DFT results

H_i in amorphous InGaZnO4 generated with a cooling rate of 270 K/ps, sample average / r2SCAN + transition-state theory (remark: a learned potential made the glass; the activation energy is too high, to judge by measurements) / effective activation energy of defect diffusion, charge state +1, 100 to 400 °C 1.27 eV